Relaxed structures from a DFT study of Sn at the Σ3 (111)[1-10] symmetric tilt grain boundary in bcc W

They can include metastable forms and reference structures, such as a clean host or a free molecule. Learned potentials proposed many of the starting structures, and made any amorphous part.

A periodic cell (1 Sn and 119 W atoms), relaxed in r2SCAN with the first 20 atoms held:
120
Lattice="8.9633 0 0 4.4816 7.7624 0 0 0 28.1601" pbc="T T T"
W 0 0 0
W 4.482 0 0
W 2.241 3.881 0
W 6.722 3.881 0
W 4.482 2.587 1.243
W 8.963 2.587 1.243
W 6.722 6.469 1.243
W 11.204 6.469 1.243
W 2.241 1.294 1.998
W 6.722 1.294 1.998
W 4.482 5.175 1.998
W 8.963 5.175 1.998
W 2.241 1.294 26.162
W 6.722 1.294 26.162
W 4.482 5.175 26.162
W 8.963 5.175 26.162
W 4.482 2.587 26.917
W 8.963 2.587 26.917
W 6.722 6.469 26.917
W 11.204 6.469 26.917
W 0 -0.001 2.898
W 2.241 3.881 2.896
W 6.723 3.881 2.897
W 8.964 7.761 2.897
W 4.482 2.586 3.858
W 8.963 2.586 3.858
W 6.723 6.467 3.858
W 11.205 6.467 3.858
W 2.242 1.292 4.741
W 6.722 1.292 4.741
W 4.482 5.171 4.742
W 8.964 5.172 4.743
W 2.24 3.878 5.651
W 6.725 3.878 5.652
W 4.483 7.759 5.651
W 8.964 7.758 5.652
W 4.483 2.585 6.58
W 8.964 2.583 6.579
W 6.722 6.467 6.578
W 11.206 6.467 6.578
W 2.243 1.291 7.483
W 6.723 1.291 7.483
W 4.482 5.171 7.483
W 8.964 5.172 7.492
W 6.726 3.88 8.408
W 11.202 3.88 8.409
W 4.483 7.76 8.406
W 8.965 7.757 8.409
W 4.483 2.584 9.318
W 8.965 2.581 9.324
W 6.721 6.467 9.324
W 11.208 6.467 9.324
W 2.253 1.296 10.199
W 6.713 1.296 10.199
W 4.483 5.159 10.199
W 8.965 5.171 10.217
W 6.731 3.88 11.16
W 11.2 3.88 11.16
W 4.484 7.758 11.156
W 8.965 7.751 11.161
W 4.483 2.583 12.073
W 8.965 2.585 12.067
W 6.727 6.462 12.065
W 11.204 6.463 12.065
W 2.288 1.314 12.814
W 6.679 1.314 12.814
W 4.484 5.117 12.814
W 8.966 5.17 12.834
W 6.755 3.896 14.08
W 11.172 3.896 14.08
W 8.963 7.72 14.08
Sn 4.482 7.757 14.08
W 2.284 1.316 15.346
W 6.676 1.315 15.346
W 4.479 5.119 15.346
W 8.961 5.171 15.326
W 4.48 2.584 16.087
W 8.962 2.586 16.093
W 6.723 6.463 16.094
W 11.2 6.463 16.095
W 6.727 3.88 17
W 11.196 3.881 17
W 4.48 7.759 17.004
W 8.962 7.752 16.999
W 8.962 5.172 17.943
W 2.251 1.297 17.961
W 6.71 1.297 17.961
W 4.48 5.16 17.961
W 4.48 2.585 18.842
W 8.962 2.582 18.836
W 6.719 6.467 18.836
W 11.206 6.468 18.836
W 6.724 3.881 19.751
W 11.2 3.881 19.751
W 4.481 7.761 19.753
W 8.962 7.758 19.751
W 2.241 1.292 20.676
W 6.721 1.292 20.677
W 4.481 5.172 20.677
W 8.963 5.173 20.668
W 4.481 2.585 21.58
W 8.962 2.583 21.581
W 6.72 6.467 21.582
W 11.204 6.467 21.582
W 2.239 3.878 22.508
W 6.723 3.878 22.509
W 4.481 7.759 22.509
W 8.963 7.758 22.508
W 2.241 1.292 23.419
W 6.721 1.292 23.419
W 4.481 5.172 23.418
W 8.963 5.173 23.417
W 4.481 2.586 24.302
W 8.963 2.586 24.302
W 6.722 6.467 24.302
W 11.203 6.467 24.302
W 0 -0.001 25.262
W 2.24 3.881 25.263
W 6.723 3.881 25.263
W 8.963 7.761 25.263

A periodic cell (1 Sn and 119 W atoms), relaxed in r2SCAN with the first 20 atoms held:
120
Lattice="8.9633 0 0 4.4816 7.7624 0 0 0 28.1601" pbc="T T T"
W 0 0 0
W 4.482 0 0
W 2.241 3.881 0
W 6.722 3.881 0
W 4.482 2.587 1.243
W 8.963 2.587 1.243
W 6.722 6.469 1.243
W 11.204 6.469 1.243
W 2.241 1.294 1.998
W 6.722 1.294 1.998
W 4.482 5.175 1.998
W 8.963 5.175 1.998
W 2.241 1.294 26.162
W 6.722 1.294 26.162
W 4.482 5.175 26.162
W 8.963 5.175 26.162
W 4.482 2.587 26.917
W 8.963 2.587 26.917
W 6.722 6.469 26.917
W 11.204 6.469 26.917
W 0 -0.001 2.902
W 6.724 3.882 2.898
W 11.203 3.882 2.898
W 8.964 7.761 2.898
W 4.482 2.588 3.855
W 8.964 2.588 3.858
W 6.723 6.469 3.858
W 11.204 6.469 3.858
W 2.244 1.295 4.745
W 6.719 1.295 4.745
W 4.482 5.171 4.746
W 8.964 5.174 4.746
W 0 0 5.653
W 6.724 3.881 5.655
W 11.203 3.881 5.655
W 8.964 7.761 5.655
W 4.482 2.588 6.595
W 8.964 2.584 6.581
W 6.72 6.471 6.581
W 11.208 6.471 6.582
W 2.239 1.293 7.485
W 6.725 1.293 7.486
W 4.482 5.178 7.486
W 8.963 5.176 7.488
W 0.001 0.001 8.426
W 6.727 3.884 8.412
W 11.2 3.884 8.412
W 8.964 7.76 8.412
W 4.482 2.588 9.313
W 8.964 2.584 9.315
W 6.72 6.471 9.314
W 11.208 6.471 9.315
W 2.258 1.303 10.215
W 6.707 1.303 10.215
W 4.482 5.156 10.216
W 8.964 5.175 10.206
W 0.001 0 11.141
W 6.751 3.896 11.167
W 11.178 3.896 11.167
W 8.964 7.731 11.168
W 8.964 2.59 12.057
W 6.725 6.466 12.057
W 11.203 6.466 12.058
Sn 4.483 2.587 12.419
W 2.146 1.238 12.851
W 6.82 1.238 12.852
W 8.964 5.175 12.852
W 4.483 5.285 12.853
W 4.481 7.757 14.036
W 6.744 3.889 14.086
W 11.181 3.889 14.087
W 8.961 7.733 14.084
W 2.263 1.299 15.338
W 6.693 1.299 15.339
W 4.478 5.137 15.34
W 8.96 5.166 15.331
W 4.479 2.579 16.13
W 8.96 2.578 16.082
W 6.719 6.461 16.081
W 11.202 6.461 16.082
W 6.724 3.876 16.995
W 11.196 3.876 16.995
W 8.96 7.749 16.993
W 4.479 7.755 16.956
W 8.961 5.169 17.948
W 2.234 1.285 17.952
W 6.724 1.285 17.952
W 4.479 5.174 17.952
W 4.479 2.582 18.833
W 8.961 2.576 18.832
W 6.715 6.466 18.832
W 11.207 6.466 18.832
W 6.722 3.878 19.745
W 11.201 3.878 19.746
W 4.48 7.759 19.744
W 8.961 7.756 19.746
W 2.24 1.29 20.672
W 6.72 1.29 20.673
W 4.48 5.169 20.673
W 8.962 5.17 20.67
W 4.48 2.583 21.579
W 8.961 2.584 21.578
W 6.721 6.464 21.578
W 11.202 6.464 21.577
W 2.239 3.877 22.508
W 6.722 3.877 22.508
W 4.48 7.758 22.504
W 8.962 7.757 22.507
W 2.24 1.29 23.416
W 6.722 1.29 23.416
W 4.481 5.172 23.416
W 8.962 5.172 23.416
W 4.481 2.585 24.301
W 8.963 2.585 24.301
W 6.721 6.467 24.301
W 11.204 6.467 24.301
W -0.001 -0.001 25.26
W 2.24 3.881 25.262
W 6.722 3.88 25.261
W 8.963 7.761 25.261

A periodic cell (1 Sn and 119 W atoms), relaxed in r2SCAN with the first 20 atoms held:
120
Lattice="8.9633 0 0 4.4816 7.7624 0 0 0 28.1601" pbc="T T T"
W 0 0 0
W 4.482 0 0
W 2.241 3.881 0
W 6.722 3.881 0
W 4.482 2.587 1.243
W 8.963 2.587 1.243
W 6.722 6.469 1.243
W 11.204 6.469 1.243
W 2.241 1.294 1.998
W 6.722 1.294 1.998
W 4.482 5.175 1.998
W 8.963 5.175 1.998
W 2.241 1.294 26.162
W 6.722 1.294 26.162
W 4.482 5.175 26.162
W 8.963 5.175 26.162
W 4.482 2.587 26.917
W 8.963 2.587 26.917
W 6.722 6.469 26.917
W 11.204 6.469 26.917
W 2.241 3.881 2.894
W 6.723 3.881 2.897
W 4.481 7.761 2.894
W 8.964 7.761 2.894
W 4.483 2.587 3.855
W 8.962 2.587 3.855
W 6.723 6.465 3.855
W 11.204 6.467 3.858
W 2.241 1.291 4.734
W 6.723 1.29 4.74
W 4.481 5.173 4.74
W 8.965 5.173 4.74
W 2.241 3.875 5.649
W 6.723 3.878 5.648
W 4.484 7.76 5.648
W 8.962 7.76 5.648
W 4.485 2.586 6.575
W 8.962 2.586 6.575
W 6.723 6.463 6.576
W 11.205 6.466 6.581
W 2.241 1.29 7.467
W 6.723 1.285 7.484
W 4.478 5.175 7.484
W 8.968 5.174 7.484
W 2.241 3.881 8.407
W 6.723 3.878 8.409
W 4.479 7.758 8.407
W 8.967 7.758 8.407
W 4.49 2.587 9.314
W 8.957 2.588 9.314
W 6.723 6.457 9.314
W 11.205 6.464 9.349
W 2.242 1.288 10.124
W 6.723 1.268 10.204
W 4.464 5.181 10.203
W 8.983 5.181 10.203
W 6.724 3.876 11.131
W 2.242 3.868 11.192
W 4.49 7.76 11.19
W 8.957 7.76 11.19
W 4.548 2.618 12.034
W 8.899 2.618 12.033
W 6.724 6.388 12.034
W 11.205 6.463 12.11
Sn 2.242 1.288 12.786
W 6.724 1.308 12.841
W 4.502 5.157 12.84
W 8.947 5.157 12.841
W 6.723 3.874 14.079
W 11.204 3.917 14.158
W 8.999 7.739 14.156
W 13.409 7.739 14.156
W 2.24 1.292 15.331
W 6.721 1.277 15.334
W 4.469 5.177 15.332
W 8.973 5.178 15.333
W 4.486 2.587 16.09
W 8.957 2.587 16.091
W 6.721 6.458 16.089
W 11.203 6.464 16.119
W 2.24 3.877 17.007
W 6.721 3.879 16.995
W 4.483 7.76 17.007
W 8.96 7.76 17.006
W 2.24 1.291 17.959
W 6.721 1.294 17.958
W 4.483 5.171 17.957
W 8.96 5.171 17.958
W 4.481 2.585 18.844
W 8.963 2.585 18.844
W 6.722 6.467 18.844
W 11.203 6.467 18.847
W 0.001 0 19.749
W 4.479 0 19.749
W 2.24 3.879 19.749
W 6.722 3.88 19.749
W 2.24 1.292 20.679
W 6.722 1.292 20.679
W 4.481 5.173 20.679
W 8.963 5.173 20.679
W 4.481 2.586 21.581
W 8.963 2.586 21.581
W 6.721 6.468 21.581
W 11.203 6.467 21.582
W 2.24 3.879 22.513
W 6.722 3.879 22.511
W 4.481 7.76 22.513
W 8.962 7.76 22.513
W 2.24 1.292 23.419
W 6.722 1.292 23.418
W 4.481 5.173 23.419
W 8.963 5.174 23.419
W 4.481 2.587 24.305
W 8.963 2.587 24.305
W 6.722 6.467 24.305
W 11.204 6.468 24.305
W 0 0 25.264
W 4.481 0 25.264
W 2.241 3.881 25.264
W 6.722 3.881 25.263

A periodic cell (1 Sn and 119 W atoms), relaxed in r2SCAN with the first 20 atoms held:
120
Lattice="8.9633 0 0 4.4816 7.7624 0 0 0 28.1601" pbc="T T T"
W 0 0 0
W 4.482 0 0
W 2.241 3.881 0
W 6.722 3.881 0
W 4.482 2.587 1.243
W 8.963 2.587 1.243
W 6.722 6.469 1.243
W 11.204 6.469 1.243
W 2.241 1.294 1.998
W 6.722 1.294 1.998
W 4.482 5.175 1.998
W 8.963 5.175 1.998
W 2.241 1.294 26.162
W 6.722 1.294 26.162
W 4.482 5.175 26.162
W 8.963 5.175 26.162
W 4.482 2.587 26.917
W 8.963 2.587 26.917
W 6.722 6.469 26.917
W 11.204 6.469 26.917
W 0 0 2.901
W 2.24 3.881 2.897
W 6.723 3.881 2.898
W 8.963 7.762 2.899
W 4.482 2.587 3.858
W 8.963 2.583 3.86
W 6.72 6.469 3.859
W 11.206 6.47 3.859
W 2.243 1.294 4.746
W 6.72 1.294 4.747
W 4.482 5.171 4.745
W 8.963 5.173 4.742
W 6.726 3.881 5.651
W 11.201 3.881 5.652
W 4.482 7.76 5.654
W 8.964 7.756 5.652
W 4.482 2.586 6.586
W 8.964 2.587 6.576
W 6.724 6.467 6.576
W 11.203 6.467 6.576
W 2.247 1.295 7.48
W 6.717 1.295 7.48
W 4.482 5.168 7.481
W 8.963 5.173 7.499
W 6.732 3.885 8.406
W 11.195 3.885 8.406
W 4.482 7.761 8.388
W 8.964 7.751 8.407
W 4.482 2.586 9.321
W 8.964 2.577 9.334
W 6.716 6.47 9.334
W 11.211 6.47 9.334
W 2.293 1.321 10.199
W 6.671 1.32 10.2
W 4.482 5.111 10.199
W 8.964 5.172 10.211
W 4.482 0.005 11.178
W 2.248 3.873 11.177
W 6.716 3.873 11.176
Sn 4.482 7.759 11.245
W 8.964 2.662 12.101
W 6.791 6.425 12.101
W 11.137 6.425 12.102
W 4.482 2.582 12.155
W 2.212 1.272 12.833
W 6.752 1.273 12.834
W 4.483 5.203 12.832
W 8.965 5.171 12.846
W 6.727 3.879 14.115
W 11.2 3.879 14.115
W 4.481 7.758 14.128
W 8.963 7.755 14.115
W 2.256 1.299 15.325
W 6.705 1.298 15.326
W 4.48 5.15 15.324
W 8.962 5.169 15.329
W 4.481 2.583 16.109
W 8.963 2.579 16.091
W 6.719 6.465 16.09
W 11.206 6.465 16.09
W 6.724 3.879 16.999
W 11.2 3.879 16.999
W 4.481 7.758 17.003
W 8.962 7.754 16.997
W 2.24 1.29 17.949
W 6.722 1.29 17.95
W 4.481 5.172 17.949
W 8.963 5.171 17.949
W 4.481 2.584 18.84
W 8.963 2.583 18.84
W 6.72 6.467 18.84
W 11.205 6.467 18.84
W 2.24 3.88 19.745
W 6.722 3.88 19.745
W 4.481 7.761 19.746
W 8.963 7.76 19.745
W 2.24 1.291 20.677
W 6.722 1.291 20.677
W 4.481 5.172 20.677
W 8.963 5.173 20.677
W 4.481 2.585 21.579
W 8.963 2.585 21.577
W 6.722 6.467 21.577
W 11.203 6.467 21.577
W 2.24 3.878 22.51
W 6.722 3.878 22.51
W 4.481 7.759 22.509
W 8.963 7.76 22.51
W 2.24 1.292 23.415
W 6.722 1.292 23.415
W 4.481 5.173 23.415
W 8.963 5.173 23.415
W 4.481 2.586 24.303
W 8.963 2.586 24.303
W 6.722 6.468 24.303
W 11.204 6.468 24.304
W 0 0 25.262
W 4.481 0 25.262
W 2.24 3.881 25.262
W 6.722 3.881 25.262

A periodic cell (1 Sn and 120 W atoms), relaxed in r2SCAN with the first 20 atoms held:
121
Lattice="8.9633 0 0 4.4816 7.7624 0 0 0 28.1601" pbc="T T T"
W 0 0 0
W 4.482 0 0
W 2.241 3.881 0
W 6.722 3.881 0
W 4.482 2.587 1.243
W 8.963 2.587 1.243
W 6.722 6.469 1.243
W 11.204 6.469 1.243
W 2.241 1.294 1.998
W 6.722 1.294 1.998
W 4.482 5.175 1.998
W 8.963 5.175 1.998
W 2.241 1.294 26.162
W 6.722 1.294 26.162
W 4.482 5.175 26.162
W 8.963 5.175 26.162
W 4.482 2.587 26.917
W 8.963 2.587 26.917
W 6.722 6.469 26.917
W 11.204 6.469 26.917
W 2.24 3.88 2.875
W 6.724 3.88 2.875
W 4.482 7.762 2.873
W 8.964 7.76 2.875
W 4.483 2.585 3.83
W 8.964 2.584 3.837
W 6.722 6.466 3.838
W 11.206 6.466 3.837
W 2.238 1.287 4.705
W 6.727 1.287 4.706
W 4.482 5.176 4.705
W 8.964 5.171 4.711
W 2.239 3.877 5.609
W 6.727 3.877 5.609
W 4.483 7.757 5.614
W 8.965 7.753 5.609
W 4.483 2.583 6.502
W 8.965 2.583 6.54
W 6.724 6.464 6.54
W 11.206 6.464 6.54
W 2.236 1.284 7.433
W 6.73 1.284 7.433
W 4.483 5.177 7.433
W 8.965 5.17 7.442
W 6.735 3.882 8.344
W 11.196 3.882 8.343
W 8.966 7.745 8.344
W 4.484 7.757 8.36
W 4.484 2.581 9.133
W 8.966 2.574 9.27
W 6.719 6.465 9.27
W 11.212 6.464 9.27
W 2.225 1.276 10.14
W 6.744 1.275 10.141
W 4.484 5.188 10.14
W 8.966 5.167 10.158
W 6.752 3.887 11.069
W 11.181 3.888 11.07
W 8.966 7.722 11.07
W 4.484 7.753 11.136
W 4.485 2.577 11.621
W 8.966 2.582 12.03
W 6.728 6.457 12.029
W 11.204 6.457 12.03
W 2.237 1.279 12.798
W 6.733 1.28 12.8
W 4.486 5.172 12.798
W 8.966 5.166 12.809
Sn 4.483 2.579 14.08
W 6.882 3.96 14.078
W 11.048 3.961 14.082
W 8.965 7.573 14.079
W 4.483 7.753 14.08
W 2.233 1.28 15.361
W 6.729 1.28 15.362
W 4.481 5.172 15.362
W 8.964 5.166 15.351
W 8.963 2.583 16.13
W 6.725 6.458 16.13
W 11.201 6.458 16.131
W 4.481 2.578 16.539
W 4.482 7.754 17.024
W 6.749 3.888 17.09
W 11.177 3.888 17.091
W 8.963 7.723 17.09
W 2.221 1.276 18.019
W 6.741 1.276 18.02
W 4.482 5.189 18.02
W 8.963 5.168 18.002
W 8.963 2.574 18.89
W 6.716 6.465 18.89
W 11.21 6.465 18.89
W 4.481 2.582 19.027
W 6.733 3.882 19.817
W 11.194 3.882 19.817
W 8.963 7.745 19.816
W 4.482 7.758 19.8
W 2.235 1.285 20.727
W 6.729 1.285 20.727
W 4.482 5.177 20.727
W 8.963 5.17 20.718
W 8.963 2.583 21.62
W 6.722 6.464 21.62
W 11.204 6.464 21.62
W 4.482 2.583 21.658
W 4.481 7.757 22.546
W 6.726 3.878 22.551
W 11.201 3.877 22.551
W 8.963 7.753 22.551
W 8.963 5.171 23.449
W 2.237 1.288 23.454
W 6.726 1.288 23.455
W 4.482 5.176 23.455
W 4.481 2.585 24.33
W 8.963 2.584 24.323
W 6.721 6.466 24.323
W 11.205 6.466 24.322
W 2.24 3.88 25.285
W 6.724 3.881 25.285
W 4.481 7.762 25.286
W 8.963 7.76 25.285

A slab (1 Sn and 119 W atoms), relaxed in r2SCAN with the first 20 atoms held:
120
Lattice="8.9633 0 0 4.4816 7.7624 0 0 0 39.32" pbc="T T F"
W 2.237 1.299 18.134
W 6.719 1.299 18.134
W 4.478 5.181 18.134
W 8.96 5.181 18.134
W 4.478 2.593 18.867
W 8.96 2.593 18.867
W 6.719 6.474 18.867
W 11.2 6.474 18.867
W 4.478 0.006 20.116
W 8.959 0.006 20.116
W 6.719 3.887 20.116
W 11.2 3.887 20.116
W 4.478 2.593 21.348
W 8.96 2.593 21.348
W 6.719 6.474 21.348
W 11.2 6.474 21.348
W 2.237 1.299 22.105
W 6.719 1.299 22.105
W 4.478 5.181 22.105
W 8.96 5.181 22.105
Sn 8.96 0.002 6.049
W 6.731 3.89 6.465
W 11.189 3.89 6.465
W 8.96 7.747 6.464
W 2.28 1.32 7.232
W 6.676 1.32 7.232
W 4.478 5.129 7.232
W 8.96 5.176 7.214
W 4.478 2.589 8.015
W 8.96 2.572 7.965
W 6.705 6.479 7.968
W 11.215 6.479 7.968
W 8.96 0.003 8.986
W 6.731 3.891 8.967
W 11.189 3.891 8.967
W 8.96 7.752 8.967
W 2.242 1.3 9.863
W 6.714 1.3 9.863
W 4.478 5.173 9.863
W 8.96 5.178 9.854
W 4.478 2.592 10.793
W 8.96 2.588 10.785
W 6.716 6.476 10.787
W 11.204 6.476 10.787
W 4.478 0.005 11.715
W 8.96 0.005 11.697
W 6.719 3.886 11.715
W 11.2 3.886 11.715
W 2.237 1.298 12.632
W 6.719 1.298 12.632
W 4.478 5.179 12.632
W 8.96 5.179 12.627
W 4.478 2.593 13.534
W 8.96 2.586 13.53
W 6.714 6.476 13.531
W 11.206 6.476 13.531
W 4.478 0.002 14.46
W 8.96 0.004 14.463
W 6.721 3.886 14.461
W 11.199 3.886 14.461
W 2.238 1.299 15.37
W 6.718 1.299 15.37
W 4.478 5.179 15.368
W 8.96 5.179 15.364
W 4.478 2.592 16.258
W 8.96 2.593 16.259
W 6.72 6.473 16.258
W 11.199 6.473 16.258
W 4.478 0.004 17.218
W 8.96 0.005 17.215
W 6.72 3.887 17.218
W 11.2 3.887 17.218
W 4.478 0.006 23.01
W 8.96 0.005 23.011
W 6.719 3.887 23.01
W 11.201 3.887 23.01
W 4.478 2.593 23.971
W 8.96 2.593 23.971
W 6.719 6.474 23.971
W 11.2 6.474 23.971
W 2.237 1.299 24.852
W 6.719 1.299 24.852
W 4.478 5.18 24.852
W 8.96 5.18 24.852
W 4.478 0.004 25.767
W 8.96 0.004 25.767
W 6.719 3.886 25.767
W 11.2 3.886 25.767
W 4.478 2.592 26.681
W 8.96 2.592 26.681
W 6.719 6.473 26.681
W 11.2 6.473 26.681
W 2.237 1.3 27.598
W 6.719 1.3 27.598
W 4.478 5.181 27.598
W 8.96 5.181 27.598
W 4.478 0.006 28.523
W 8.96 0.006 28.523
W 6.719 3.887 28.523
W 11.201 3.887 28.523
W 4.478 2.593 29.454
W 8.96 2.593 29.454
W 6.719 6.474 29.454
W 11.201 6.474 29.454
W 2.237 1.298 30.335
W 6.719 1.298 30.335
W 4.478 5.179 30.335
W 8.96 5.179 30.335
W 4.478 0.004 31.384
W 8.96 0.004 31.384
W 6.719 3.885 31.384
W 11.201 3.885 31.384
W 4.478 2.591 32.098
W 8.96 2.591 32.098
W 6.719 6.472 32.098
W 11.2 6.472 32.098
W 2.237 1.297 32.827
W 6.719 1.297 32.827
W 4.478 5.178 32.827
W 8.96 5.178 32.827

A slab (1 Sn and 120 W atoms), relaxed in r2SCAN with the first 20 atoms held:
121
Lattice="8.9633 0 0 4.4816 7.7624 0 0 0 39.32" pbc="T T F"
W 2.237 1.299 18.134
W 6.719 1.299 18.134
W 4.478 5.181 18.134
W 8.96 5.181 18.134
W 4.478 2.593 18.867
W 8.96 2.593 18.867
W 6.719 6.474 18.867
W 11.2 6.474 18.867
W 4.478 0.006 20.116
W 8.959 0.006 20.116
W 6.719 3.887 20.116
W 11.2 3.887 20.116
W 4.478 2.593 21.348
W 8.96 2.593 21.348
W 6.719 6.474 21.348
W 11.2 6.474 21.348
W 2.237 1.299 22.105
W 6.719 1.299 22.105
W 4.478 5.181 22.105
W 8.96 5.181 22.105
W 4.477 0.002 6.489
W 8.958 0.002 6.488
W 6.717 3.883 6.489
W 11.199 3.883 6.489
W 2.236 1.298 7.211
W 6.718 1.298 7.211
W 4.477 5.179 7.211
W 8.958 5.179 7.211
W 4.477 2.591 7.911
W 8.958 2.591 7.911
W 6.718 6.472 7.911
W 11.199 6.472 7.911
W 4.477 0.005 8.976
W 8.958 0.005 8.976
W 6.718 3.886 8.976
W 11.199 3.886 8.976
W 2.236 1.299 9.852
W 6.718 1.299 9.852
W 4.477 5.18 9.852
W 8.959 5.18 9.852
W 4.477 2.594 10.795
W 8.959 2.594 10.795
W 6.718 6.476 10.795
W 11.199 6.476 10.795
W 4.477 0.007 11.71
W 8.959 0.007 11.711
W 6.718 3.889 11.71
W 11.199 3.889 11.71
W 2.236 1.299 12.637
W 6.718 1.299 12.637
W 4.477 5.18 12.637
W 8.959 5.181 12.637
W 4.477 2.594 13.528
W 8.959 2.594 13.528
W 6.718 6.475 13.528
W 11.2 6.475 13.528
W 4.477 0.006 14.46
W 8.959 0.005 14.46
W 6.718 3.887 14.46
W 11.2 3.887 14.46
W 2.237 1.3 15.364
W 6.718 1.3 15.364
W 4.478 5.181 15.364
W 8.959 5.181 15.364
W 4.478 2.594 16.259
W 8.959 2.593 16.259
W 6.719 6.475 16.259
W 11.2 6.475 16.259
W 4.478 0.006 17.217
W 8.959 0.006 17.217
W 6.719 3.887 17.217
W 11.2 3.887 17.217
W 4.478 0.006 23.008
W 8.96 0.005 23.008
W 6.719 3.886 23.009
W 11.201 3.886 23.009
W 4.479 2.592 23.968
W 8.96 2.594 23.969
W 6.721 6.472 23.969
W 11.2 6.472 23.969
W 2.238 1.298 24.85
W 6.719 1.298 24.85
W 4.479 5.179 24.851
W 8.96 5.179 24.856
W 4.479 0.005 25.766
W 8.96 0.004 25.756
W 6.719 3.884 25.765
W 11.202 3.884 25.766
W 4.479 2.591 26.68
W 8.96 2.592 26.686
W 6.721 6.472 26.686
W 11.2 6.472 26.686
W 2.237 1.298 27.6
W 6.721 1.298 27.6
W 4.479 5.181 27.599
W 8.961 5.18 27.6
W 4.479 0.002 28.528
W 8.961 0.005 28.503
W 6.723 3.887 28.528
W 11.199 3.887 28.528
W 4.479 2.592 29.439
W 8.961 2.602 29.453
W 6.729 6.467 29.451
W 11.193 6.467 29.451
W 2.243 1.3 30.337
W 6.715 1.3 30.337
W 4.479 5.172 30.338
W 8.961 5.179 30.372
W 8.961 0.003 31.195
W 6.728 3.887 31.384
W 11.194 3.887 31.384
W 8.961 7.755 31.38
W 4.479 2.59 32.081
W 8.961 2.561 32.147
W 6.696 6.485 32.145
W 11.226 6.485 32.145
W 2.288 1.323 32.864
W 6.671 1.323 32.864
W 4.479 5.122 32.862
W 8.961 5.177 32.866
Sn 8.961 0.003 34.086

A slab (1 Sn and 119 W atoms), relaxed in r2SCAN with the first 20 atoms held:
120
Lattice="8.9633 0 0 4.4816 7.7624 0 0 0 39.32" pbc="T T F"
W 2.237 1.299 18.134
W 6.719 1.299 18.134
W 4.478 5.181 18.134
W 8.96 5.181 18.134
W 4.478 2.593 18.867
W 8.96 2.593 18.867
W 6.719 6.474 18.867
W 11.2 6.474 18.867
W 4.478 0.006 20.116
W 8.959 0.006 20.116
W 6.719 3.887 20.116
W 11.2 3.887 20.116
W 4.478 2.593 21.348
W 8.96 2.593 21.348
W 6.719 6.474 21.348
W 11.2 6.474 21.348
W 2.237 1.299 22.105
W 6.719 1.299 22.105
W 4.478 5.181 22.105
W 8.96 5.181 22.105
W 6.757 3.905 6.492
W 11.161 3.905 6.492
W 8.959 7.715 6.489
W 8.959 5.176 7.228
W 2.275 1.316 7.261
W 6.679 1.316 7.261
W 4.477 5.133 7.262
W 4.477 2.588 8.024
W 8.959 2.588 8.008
W 6.716 6.471 8.008
W 11.202 6.472 8.008
W 8.959 0.002 8.82
W 6.738 3.895 8.982
W 11.18 3.895 8.982
W 8.959 7.742 8.982
W 2.236 1.295 9.857
W 6.719 1.295 9.857
W 4.477 5.179 9.858
W 8.959 5.178 9.89
W 4.477 2.591 10.797
W 8.959 2.579 10.788
W 6.708 6.48 10.79
W 11.21 6.48 10.79
W 4.478 0.007 11.724
W 8.959 0.004 11.677
W 6.716 3.884 11.724
W 11.202 3.884 11.724
W 2.238 1.299 12.637
W 6.717 1.299 12.637
W 4.478 5.176 12.636
W 8.959 5.178 12.632
W 4.478 2.592 13.534
W 8.959 2.583 13.53
W 6.711 6.477 13.531
W 11.207 6.477 13.531
W 4.478 0.001 14.463
W 8.959 0.003 14.46
W 6.721 3.887 14.464
W 11.198 3.887 14.464
W 2.237 1.299 15.367
W 6.718 1.299 15.367
W 4.478 5.179 15.367
W 8.959 5.179 15.366
W 4.478 2.592 16.258
W 8.96 2.591 16.259
W 6.718 6.474 16.258
W 11.201 6.474 16.258
W 4.478 0.004 17.217
W 8.96 0.005 17.213
W 6.72 3.887 17.218
W 11.199 3.887 17.218
W 4.478 0.006 23.009
W 8.96 0.005 23.009
W 6.719 3.887 23.01
W 11.201 3.887 23.01
W 4.478 2.592 23.969
W 8.96 2.594 23.969
W 6.72 6.473 23.97
W 11.199 6.473 23.97
W 2.237 1.298 24.851
W 6.719 1.298 24.851
W 4.478 5.18 24.852
W 8.96 5.18 24.856
W 4.478 0.005 25.766
W 8.96 0.005 25.756
W 6.719 3.885 25.766
W 11.201 3.885 25.766
W 4.478 2.592 26.681
W 8.96 2.593 26.687
W 6.72 6.473 26.687
W 11.2 6.473 26.687
W 2.236 1.299 27.6
W 6.721 1.299 27.6
W 4.478 5.182 27.599
W 8.96 5.181 27.601
W 4.478 0.003 28.528
W 8.96 0.006 28.503
W 6.722 3.889 28.528
W 11.198 3.889 28.528
W 4.479 2.594 29.44
W 8.96 2.604 29.454
W 6.728 6.468 29.452
W 11.192 6.468 29.452
W 2.243 1.301 30.338
W 6.715 1.301 30.338
W 4.478 5.173 30.338
W 8.96 5.18 30.373
W 8.96 0.004 31.195
W 6.728 3.889 31.384
W 11.193 3.889 31.384
W 8.96 7.757 31.381
W 4.479 2.591 32.081
W 8.96 2.563 32.148
W 6.695 6.487 32.146
W 11.226 6.487 32.146
W 2.287 1.325 32.865
W 6.67 1.325 32.865
W 4.479 5.123 32.863
W 8.96 5.179 32.866
Sn 8.96 0.005 34.086
